Simulation summary

When CsK2Au3 (space group P4/mmm) (lattice parameters set to CsRb2Au3 values) is calculated with HSE06, the calculated smallest direct gap is 1.699 eV.

When GdHAt2 (space group P6_3/mmc) is calculated with rVV10+SOC, the magnetic moment is 1.74 μB/atom.

When alpha-BaZrP2O8 is calculated with r2SCAN, the calculated band gap is 4.97 eV.

We ran PET-OMat-S (machine-learned potential) on Ni2AuZn (space group Cmmm) (remark: without LO-TO splitting) and found that its highest zone-center phonon is 248 cm-1.

When BeCu2Br4 (space group I-42m) is calculated with HSE06, the calculated smallest direct gap is 3.616 eV.

When Y2SiTe (space group P4/mmm) is calculated with LDA, the lowest optical phonon at the zone centre (negative if imaginary) is 69.99 cm⁻¹.

Experiment gives SiC (4H, P63mc) a thermal conductivity of 4.9 W/(cm K) (very high purity, lightly n-type). Experiment gives SiC (6H, P63mc) at ambient pressure a thermal conductivity of 4.9 W/(cm K) (in the basal plane, 298 K) and a thermal conductivity of 273 W/(m K) (single crystal, along c, 300 K, semi-insulating). When 8H-silicon carbide (space group P6_3mc) (under 5 GPa pressure) is calculated with PBEsol, the lowest optical phonon at the zone centre (negative if imaginary) is 109.9 cm⁻¹, the mean lattice thermal conductivity at 300 K is 392.3 W/(m K), the lattice thermal conductivity across the c axis at 300 K is 442.4 W/(m K), the lattice thermal conductivity along the c axis at 300 K is 292.1 W/(m K) and the mean lattice thermal conductivity at 300 K with a single isotope of each element is 448.7 W/(m K).

When Ti4NbC4 (space group I4/m) is calculated with vdW-DF3-opt2, the density of states within about 0.2 eV of the Fermi level is 0.427 states/eV per atom.

We ran PET-OMat-S (machine-learned potential) on LiCdN (space group R3m) and found that its bulk modulus is 32 GPa.

When Tl3NbO4 (space group Imm2) is calculated with PBEsol, the lowest optical phonon at the zone centre (negative if imaginary) is 20.40 cm⁻¹, the mean electronic relative permittivity is 5.284 and the long-wavelength refractive index (mean over directions) is 2.299.

When PdAg5 (space group Cmmm) (under biaxial strain of +1.6% in the (100) plane) is calculated with PET-MAD-S 1.6 (machine-learned potential) (remark: without LO-TO splitting), the highest zone-center phonon is 161 cm-1.

We ran r²SCAN+rVV10 on ordered BiBr2I0.5Cl0.5 (space group Cm) (remark: doubtful) and found that its hole mass (harmonic mean over directions) is 2.091 m_e.

We ran WC on V2CGe (space group P6_3/mmc) ([1-100]–[11-20] shear strain: +1.12%) and found that its density of states within about 0.2 eV of the Fermi level is 0.645 states/eV per atom.

We ran LDA on ScZrGe (space group P4/nmm) and found that its formation energy is -0.75 eV/atom.

We ran WC on BaCaAuAs (space group F-43m) and found that its calculated smallest direct gap is 0.710 eV.

We ran r2SCAN on Sc2MnIr2Sn (space group P-3m1) and found that its lowest optical phonon at the zone centre (negative if imaginary) is 84.73 cm⁻¹.